Computed values

r²SCAN+rVV10 predicts that a 5-layer stack of WSe2 in AbA BcB CaC AbA CaC stacking (stacking written from the bottom layer up, anion sites capitalized) has an interlayer distance between the facing atomic planes of layers 1 and 2 from the bottom of 3.277 angstrom, an interlayer distance between the facing atomic planes of layers 2 and 3 from the bottom of 3.270 angstrom, an interlayer distance between the facing atomic planes of layers 3 and 4 from the bottom of 3.270 angstrom and an interlayer distance between the facing atomic planes of layers 4 and 5 from the bottom of 3.278 angstrom. r²SCAN+rVV10 gives a 3-layer stack of H-MoTe2 in AbA BcB AbA stacking (stacking written from the bottom layer up, anion sites capitalized) an interlayer distance between the facing atomic planes of layers 1 and 2 from the bottom of 3.568 angstrom and an interlayer distance between the facing atomic planes of layers 2 and 3 from the bottom of 3.568 angstrom. r²SCAN+rVV10 predicts that a 3-layer stack of WS2 in AbA BaB AbA stacking (sites lettered from the bottom, anions in capitals) has an interlayer distance between the facing atomic planes of layers 1 and 2 from the bottom of 3.132 angstrom and an interlayer distance between the facing atomic planes of layers 2 and 3 from the bottom of 3.132 angstrom. LDA gives a 5-layer stack of BN in Ab Ca Ab Ca Ab stacking (stacking written from the bottom layer up, anion sites capitalized) (remark: not checked against measurements) an interlayer distance between the facing atomic planes of layers 1 and 2 from the bottom of 3.224 angstrom, an interlayer distance between the facing atomic planes of layers 2 and 3 from the bottom of 3.228 angstrom, an interlayer distance between the facing atomic planes of layers 3 and 4 from the bottom of 3.228 angstrom and an interlayer distance between the facing atomic planes of layers 4 and 5 from the bottom of 3.224 angstrom.